Calculated properties

| Formula | Space group | Theory | Lowest optical phonon at the zone centre (negative if imaginary) [cm⁻¹] |
|---|---|---|---|
| W6RuCo | Pm-3 | DFT (PBEsol) | 77.55 |